Calculated properties

hydrogen-free silicon oxycarbide glass with 9 atomic percent carbon (simulated as Si42C10O64), reaction Si-C + HBr → Si-Br + H-C of one molecule with one Si-C bond, at one 1.85 Å bond picked as typical, with the attacked Si bonded to 3 O and 1 C, and the leaving C to 4 Si at angles of 106°, 114° and 122° to the bond
functional: rev-vdW-DF2 on r²SCAN+rVV10 geometries
remark: the same calculation in r2SCAN+rVV10 missed its lab check on reaction energies; the glass is a bond-switching model
reaction energy (from the free gas and the empty glass, negative if favourable): -0.08 eV

reaction Mo((CH3)3CN)(N(CH3)2)2* → Mo((CH3)3CN)(N(CH3)2)* + N(CH3)2* on Mo/Si-terminated tetragonal MoSi2(110)
functional: harmonic transition-state theory on r²SCAN+rVV10//rev-vdW-DF2
remark: the same calculation in rev-vdW-DF2 missed its lab check on barriers
log10 of the forward rate constant in s⁻¹ (200 °C): 6.2
log10 of the forward rate constant in s⁻¹ (300 °C): 7.5
log10 of the forward rate constant in s⁻¹ (400 °C): 8.4
log10 of the backward rate constant in s⁻¹ (300 °C, per site at unit coverages): 5.4

Ge(100)-p(2×2) + 0.8 S/nm², adsorbed on the bare buckled-dimer surface, reaction H2S(g) → S(surface) + H2(g), 1.28 nm² cell
functional: (RPA+rSE)@PBEsol//r²SCAN+rVV10
remark: r2SCAN+rVV10 missed its lab check on metals
mean reaction energy (from zero up to this coverage): -0.85 eV

Ta2AlC (P63/mmc), Nb on Al's site
functional: optB86b-vdW on r²SCAN geometries
remark: not checked against measurements
solution energy (against bulk Nb and bulk Al): 0.94 eV

gallium vacancy near the heterointerface of pseudomorphic Al0.25Ga0.75N grown on GaN(0001), 3.6 Å into the GaN from interface 1, the Ga face, (0001), of GaN against Al0.25Ga0.75N, at a site bonded to 4 N
functional: TASK
remark: one site in one model; a metastable level in HSE06; a broken-symmetry spin state; the same calculation in HSE06 missed its lab check
transition level above valence band of GaN (+1/0): 0.07 eV

theta-Al2O3, Hf(Al)-H(i), in its lowest form at each charge
functional: HSE06
remark: not checked against measurements
transition level above valence band (0/-1): 6.16 eV
pressure coefficient of the transition level's height above the valence band (0/-1): 10 meV/GPa
pressure coefficient of the transition level's depth below the conduction band (0/-1): 36 meV/GPa

Si, Au(Si)-Mn(i), net spin 3 μB at charge +1 and 4 μB at charge 0
functional: r²SCAN
remark: may be a broken-symmetry spin state; such barriers missed their lab check, and real ones can be far lower
Marcus capture barrier (electron capture at charge +1): 0.59 eV
Marcus capture barrier (hole capture at charge 0): 0.24 eV

beta-SiC, Ni(Si) center, 3C polytype, charge 0, spin 1, about Cs symmetry, nucleus: C with 3 Si at 1.88 to 1.90 Å and 1 Ni at 1.96 Å, 1.96 Å from the atom with the most spin
functional: HSE06
isotropic ¹³C hyperfine coupling a: -8.09 MHz
axial ¹³C hyperfine coupling b (A∥ = a + 2b): -8.65 MHz
net spin on the atom (in its Voronoi cell): -0.146 electrons
net s spin on the atom (in its PAW sphere): -0.005 electrons
net p spin on the atom (in its PAW sphere): -0.086 electrons

Ta(CH3)2(NH)Cl2 adsorbate on an ε-TaN(10-11) slab with N termination
functional: r²SCAN+rVV10//rev-vdW-DF2
remark: the same calculation in rev-vdW-DF2 missed its lab check; some starts fell apart, so it may be short-lived
formation energy (against Ta(s), CH4(g), HCl(g), NH3(g) and H2(g)): -5.06 eV

cubic Sc2O3 (Ia-3), N on O's site next to interstitial H, in its lowest form at each charge
functional: HSE06
remark: the pair may not be bound; not checked against measurements
transition level above valence band (+3/0): 1.37 eV
pressure coefficient of the transition level's height above the valence band (+3/0): -14 meV/GPa
pressure coefficient of the transition level's depth below the conduction band (+3/0): 22 meV/GPa

a-In-Ga-O (cation ratio In:Ga = 1:1), Ga atom (bonded to 4 O; 3.56 Å from the defect) at an O vacancy with one H 3.2 Å away (charge -1; as H on metal; the missing O was bonded to 3 In and 1 Ga; the metals nearest to the vacant site are Ga at 1.7 Å, In at 1.8 Å, In at 2.5 Å, Ga at 3.6 Å and Ga at 3.7 Å)
functional: r²SCAN
remark: such values missed their lab check; a learned potential made the glass; metals trap two of the electrons, and in HSE06 such forms are almost never as stable as charge +1
quadrupole coupling C_Q of ⁷¹Ga: 10.4 MHz
field-gradient asymmetry η: 0.75

IrO2 (P42/mnm), dissolved Mg, rich limits set by the pure elements or spontaneous vacancies, ignoring other compounds
functional: PBEsol on r²SCAN geometries
remark: not checked against measurements; this route is in doubt
equilibrium activation energy of diffusion as an interstitial, from its most stable site (Ir-rich): 3.81 eV
equilibrium activation energy of diffusion as an interstitial, from its most stable site (O-rich): 6.46 eV

wurtzite AlN (P63mc), Ca on Al's site next to a vacancy of N, charge -2
functional: r²SCAN
remark: such values missed their lab check
initial-state N 1s binding-energy shift from the perfect crystal (one atom 3.3 Å from the defect's centre): -1.10 eV
initial-state N 1s binding-energy shift from the perfect crystal (one atom 3.4 Å from the defect's centre): -1.23 eV
initial-state N 1s binding-energy shift from the perfect crystal (one atom 3.6 Å from the defect's centre): -0.78 eV
initial-state N 1s binding-energy shift from the perfect crystal (one atom 3.7 Å from the defect's centre): -1.11 eV
initial-state N 1s binding-energy shift from the perfect crystal (one atom 3.8 Å from the defect's centre): -0.79 eV

a-In-Ga-O (cation ratio In:Ga = 1:5), O atom (bonded to 1 In and 2 Ga; 3.77 Å from the defect) at an O vacancy (charge 0; the missing O was bonded to 1 In and 2 Ga; nearest metals In at 1.4 Å, Ga at 1.5 Å, Ga at 2.5 Å, In at 3.4 Å and Ga at 3.6 Å)
functional: r²SCAN
remark: not checked against measurements; a learned potential made the glass; with the core hole its sign may differ
initial-state O 1s binding-energy shift (relative to its element's mean in the defect-free film): -0.06 eV
initial-state O 1s binding-energy shift (relative to the same atom without the defect): -0.28 eV

reaction AlH3(N(CH3)3)* → AlH3* + N(CH3)3* on Al/Ni-terminated NiAl(110) precovered with 0.6 iPr-amd per nm², 1.64 nm² cell, iPr-amd: N,N'-diisopropylacetamidinate
functional: RPBE//rev-vdW-DF2
remark: only an estimate, as no saddle converged; the clean surface's cell may differ in width; the clean surface's value is doubtful
energy of the transition state less that on the clean surface, both relative to the gas: 0.15 eV

intermediate of the HF2⁻ anion cleaving the Si-C linkage of Si(CH3)(OH)2-CH3, an OSG low-k cluster model, in water, 3 further explicit waters, etchant at 1 mol/L, associative path; at this point: adduct
functional: B3LYP-D4/C-PCM
Si-C distance (bond to the leaving group): 1.878 Å
Si-F distance (new bond): 1.768 Å
angle between the new bond and the bond to the leaving group: 94 degrees

amorphous indium gallium zinc oxide with an atomic ratio of In:Ga:Zn = 3:1:1, In atom (bonded to 6 O; 3.48 Å from the defect) at an O vacancy holding one H (charge +1; as H on metal; the missing O was bonded to 2 In, 1 Ga and 1 Zn; nearest metals Ga at 1.8 Å, Zn at 2.3 Å, In at 2.6 Å, In at 2.9 Å and In at 3.1 Å)
functional: r²SCAN
remark: such values missed their lab check, which had only other elements; a learned potential made the glass
quadrupole coupling C_Q of ¹¹⁵In: 298 MHz
field-gradient asymmetry η: 0.41

HfZrO4 (Pc), La on Zr's site next to Ta on Hf's site, polar orthorhombic phase, Hf and Zr in alternate (001) planes, charge +1, spin 1/2, about C1 symmetry, nucleus: Ta with 7 O at 1.93 to 2.24 Å, part of the defect, 5.12 Å from the atom with the most spin
functional: PBEsol on HSE06 geometries
remark: transition-metal guests' couplings missed their lab check; a lower, rearranged state exists; the PAW potential made test molecules' isotropic parts too large; the isotropic part lacks core polarization
isotropic ¹⁸¹Ta hyperfine coupling a: -2.02 MHz

(10-10) slab in vacuum with 6 cation layers cleaved from bulk wurtzite AlN (space group P6_3mc), 3×2 cell, bare, doped with 1 In for Al per 92 Å² cell, dopants in the outermost cation layer
functional: r²SCAN+rVV10
remark: not checked against measurements
mean effective coordination number of In: 3.0
mean bond length of In: 2.073 Å
mean Bader charge of In: 1.45 e
mean change in the bond vectors far from the dopants: 0.00 Å

pristine NiSi(010) in the Pnma setting with b as the smallest lattice parameter, surface Ni atom (bonded to 5 Si, and to Ta of the adsorbate; 0.2 Å below the adsorbate-free surface's top heavy atom) beside intact adsorbed TaF5, coverage 0.89 per nm²
functional: r²SCAN ΔSCF on r²SCAN+rVV10 geometries
remark: its lab check passed, but had no case like this; the thin slab distorts; the surface is metastable, as it has a lower form; partly dissociated, with a bond stretched by over 18%; its calibration, in a metal, may not carry over; at best metastable, as a reacted form is lower
core-level Ni 2p3/2 binding energy (from the Fermi level, calibrated to one measured line): 853.92 eV

solid In2(C5H9O2)2(C4H9)4 (C5H9O2 has SMILES [O-]CC1CCCO1, C4H9 has SMILES [CH2-]C(C)C), molecular crystal, space group P-1, 1 formula unit per primitive cell, hypothetical packing copied from the Al analogue
functional: r²SCAN-D4//rev-vdW-DF2
remark: the same calculation in rev-vdW-DF2 missed its lab check on differences between like compounds; melting and decomposition are ignored; this method overstates metal-organics' vapor pressures, on average over tenfold
log10 of the vapor pressure in Pa (25 °C): -5.1
log10 of the vapor pressure in Pa (150 °C): 2.4
log10 of the vapor pressure in Pa (200 °C): 4.3
log10 of the vapor pressure in Pa (250 °C): 5.8
sublimation temperature at a vapor pressure of 1 Torr: 417 K

tetragonal TiSrO3 (I4/mcm), Os(Ti) center, charge +1, spin 3/2, about C1 symmetry, nucleus: O with 2 Ti at 1.87 to 2.04 Å and 2 Sr at 2.69 to 2.70 Å, 4.3 Å from the atom with the most spin
functional: HSE06
remark: some of the distortion may be the host's own
isotropic ¹⁷O hyperfine coupling a: -0.35 MHz
axial ¹⁷O hyperfine coupling b (A∥ = a + 2b): -0.47 MHz
quadrupole coupling eQVzz/h of ¹⁷O: -0.99 MHz
field-gradient asymmetry η: 0.08
net spin on the atom (in its Voronoi cell): 0.006 electrons
net p spin on the atom (in its PAW sphere): 0.005 electrons

product complex of the vapor-phase ligand redistribution MoF5 + SiH(CH3)3 → MoHF4 + SiF(CH3)3, doublet
functional: ωB97X-D3(BJ)
entropy at 298 K and 1 bar relative to the separated reactants: -157.4 J/(mol K)
total Hirshfeld charge on the first reactant's atoms: -0.22 e
net spin population on the first reactant's atoms: 1.00

amorphous indium gallium zinc oxide with an atomic ratio of In:Ga:Zn = 1:1:2, O atom (neighbours In at 2.04 Å (which has 5 O), In at 2.12 Å (6 O), In at 2.23 Å (6 O), Zn at 2.25 Å (5 O); 3.05 Å from the defect) at an O vacancy (charge +2; the missing O was bonded to 2 In, 1 Ga and 1 Zn; nearest metals In at 2.3 Å, Zn at 2.5 Å, Ga at 2.8 Å, In at 2.8 Å and Ga at 3.0 Å)
functional: HSE06 ΔSCF on r²SCAN geometries
remark: not checked against measurements; a learned potential made the glass; without the cell's charged background, about 0.2 eV higher per unit of positive charge
core-level O 1s binding-energy shift (relative to its element's mean in the defect-free film): -0.21 eV

OH⁻ attack on a GeH2(OH)-SeGeH3 cluster representing GeSe with Ge–Se bond rupture in aqueous medium, 3 further explicit waters, etchant at 1 mol/L, direct path with no adduct
functional: LC-ωPBE-D3(BJ)/SMD//B3LYP-D4
remark: this method missed its lab check
Gibbs energy of the reactant complex relative to the separated reactants (25 °C): 6.9 kJ/mol
Gibbs energy of the transition state relative to the separated reactants (Ge-O forms, Ge-Se breaks and H transfer, 25 °C): 46.5 kJ/mol
Gibbs energy of the product complex relative to the separated reactants (25 °C): -14.6 kJ/mol

a-In-Ga-O (cation ratio In:Ga = 3:1), Ga atom (bonded to 4 O; 3.25 Å from the defect) at interstitial H (charge -1; as H on metal; nearest metals Ga at 1.7 Å, In at 2.3 Å, Ga at 2.9 Å, Ga at 3.2 Å and In at 3.3 Å)
functional: r²SCAN
remark: such values missed their lab check; a learned potential made the glass; usually not the lowest form at this charge; the sign means little, as η is near 1
quadrupole coupling C_Q of ⁷¹Ga: -20.4 MHz
field-gradient asymmetry η: 0.97

bare Cu(111), C atom (bonded to 3 H and N; one of 4 alike) of intact adsorbed W(NtBu)2(NMe2)2, coverage 0.67 per nm²
functional: RPBE ΔSCF on r²SCAN+rVV10 geometries
remark: its lab check passed, but had no case like this
core-level C 1s binding energy (from the Fermi level, calibrated to one measured line): 285.47 eV

the aqueous cleavage of the Ge-S bond of Ge(OH)3-SGeH3 (a cluster model of sulfur-passivated germanium) by HF, 3 further explicit waters, etchant at 1 mol/L, associative path
functional: LC-ωPBE-D3(BJ)/SMD//B3LYP-D4
remark: this method missed its lab check; the change with temperature is unreliable
log10 of the Eyring rate per bond in s⁻¹ (80 °C, 1 mol/L of etchant): 0.9

near-interface oxygen vacancy in the a-Al2O3/ZnO(11-20) stack, 3.8 Å into the ZnO from interface 1, at a site bonded to 4 Zn
functional: HSE06
remark: one site in one model; a metastable level; this method missed its lab check
transition level above valence band of ZnO (+2/+1): 2.05 eV
transition level below conduction band of ZnO (+2/+1): 0.47 eV
transition level above valence band of amorphous Al2O3 (+2/+1): 1.80 eV
transition level below conduction band of amorphous Al2O3 (+2/+1): 3.63 eV
transition level above valence band of ZnO (+1/0): 1.39 eV
transition level below conduction band of ZnO (+1/0): 1.14 eV

gaseous cyclohexene
functional: binary-encounter-Bethe (BEB) theory on G0W0 levels//ωB97X-D3(BJ)
remark: not checked against measurements
total electron-impact ionization cross section at 70 eV: 16.3 Å²
total electron-impact ionization cross section at 100 eV: 15.7 Å²
total electron-impact ionization cross section at 200 eV: 12.3 Å²
total electron-impact ionization cross section at 500 eV: 7.16 Å²
total electron-impact ionization cross section at 1000 eV: 4.32 Å²

rutile TiO2 with 1 Lu for Ti and 1 Ta for Ti in 16 formula units, lowest arrangement found, stress-free, space group Cm, the ideal rutile cell's axes a ≤ b
functional: r²SCAN+rVV10
remark: not checked against measurements; the rutile cell can't hold a distortion that may lower it
lattice constant a: 4.617 Å
lattice constant b: 4.617 Å
lattice constant c: 2.986 Å
volume per formula unit: 31.82 Å³
largest deviation of a cell angle from 90°: 0.3 degrees

amorphous In-Ga-Zn oxide (In:Ga:Zn = 10:1:1), O atom (bonded to 2 In and 1 Ga; 2.53 Å from the defect) at an O vacancy holding two H (charge 0; as two H on metals; the missing O was bonded to 2 Ga and 1 Zn; nearest metals Ga at 1.6 Å, Ga at 2.1 Å, Zn at 2.1 Å, Ga at 3.2 Å and In at 3.5 Å)
functional: r²SCAN
remark: such values missed their lab check; a learned potential made the glass; includes a lasting rearrangement of the glass
quadrupole coupling C_Q of ¹⁷O: 5.28 MHz
field-gradient asymmetry η: 0.49